Calculated properties

B2GP-PLYP-D3(BJ)//ωB97X-D3(BJ) gives the gas-phase DI channel e⁻ + GeHI → 2e⁻ + GeH⁺ + I (remark: not checked against measurements) a thermochemical threshold energy at 0 K of 10.56 eV.
HSE06 on r2SCAN geometries predicts that an In atom (neighbours O at 2.03, 2.09, 2.11, 2.22 and 2.26 Å; nearest metal Zn at 3.07 Å; 2.07 Å from the defect) at an O vacancy (charge +2; the missing O was bonded to 3 In; nearest metals In at 2.1 Å, In at 2.2 Å, In at 2.2 Å, Zn at 3.0 Å and In at 3.2 Å) in glassy InGaZnO₄ (remark: such values missed their lab check, which had only other elements; a learned potential made the glass) has a quadrupole coupling C_Q of ¹¹⁵In of -228 MHz and a field-gradient asymmetry η of 0.55.
scalar-relativistic r2SCAN predicts that a pair of neutral P and S atoms in vacuum (lowest electronic state found, the interaction energy over the bare nuclei's repulsion) (remark: not checked against measurements) has a screening function (0.9 Å apart) of 0.0262, a screening function (1 Å apart) of 0.0193, a screening function (1.1 Å apart) of 0.0134, a screening function (1.2 Å apart) of 0.00856, a screening function (1.3 Å apart) of 0.00486 and a screening function (1.4 Å apart) of 0.00217.
ωB97M-V/C-PCM//B3LYP-D4 predicts that the aqueous-phase oxidation of the silicon–germanium bond in Si(GeH₃)(OH)₂-GeH₃ (a model cluster for SiGe) using H₂O₂ as the oxidant along with NH₃ (3 further explicit waters, etchant at 1 mol/L, its parts already together, multistep oxidation) (remark: this method missed its lab check; the change with temperature is unreliable; ωB97M-V's barriers for Ge and SiGe are far above those from measured etch rates) has a log10 of the Eyring rate per bond in s⁻¹ (80 °C, 1 mol/L of preassociated etchant) of 4.9.
RPBE-D3//r2SCAN+rVV10 predicts that acetylacetone (enol) adsorbed on bare β-Ga2O3(010) (coverage 0.73 per nm², reacted: split into C5H7O2 (on Ga) and H (on O), 1 O-H bond opened) (remark: the surface is metastable, as it has a lower form; other products may be lower) has a reactive adsorption energy from the gas (negative if exothermic) of -2.52 eV.
r2SCAN-D4//ωB97X-D3(BJ) predicts that the gas-phase ion-pair formation e⁻ + Ru(MeCp)(NH2) → Ru(MeCp)⁺ + NH2⁻ + e⁻ (remark: not checked against measurements) has a thermochemical threshold energy at 0 K of 9.02 eV.
r2SCAN ΔSCF predicts that amorphous 5:1:6 indium-gallium-zinc oxide (defect-free, quenched sample 1) (remark: such values missed their lab check; a learned potential made the glass) has a change in the mean binding-energy difference O 1s less In 3d (relative to crystalline In2O3) of 0.01 eV, a change in the mean binding-energy difference O 1s less Ga 2p (relative to crystalline β-Ga2O3) of -0.52 eV and a change in the mean binding-energy difference O 1s less Zn 2p (relative to crystalline ZnO) of -0.48 eV.
DD-PBE0 on HSE06 geometries gives the Li(Ga) defect in hexagonal GaN (charge +1, spin 3/2, about Cs symmetry, nucleus: N with 3 Ga at 1.91 to 1.92 Å and 1 Li at 1.95 Å, 3.35 Å from the atom with the most spin) (remark: a lower, rearranged state exists; the ground state is unsure) an isotropic ¹⁴N hyperfine coupling a of 3.35 MHz, an axial ¹⁴N hyperfine coupling b (A∥ = a + 2b) of 2.70 MHz, a quadrupole coupling eQVzz/h of ¹⁴N of -0.48 MHz and a net spin on the atom (in its Voronoi cell) of 0.194 electrons.